Simulation summary

NaRbZnS2 (P3m1) by PBEsol (remark: doubtful) => mean electronic relative permittivity 4.575, long-wavelength refractive index (mean over directions) 2.139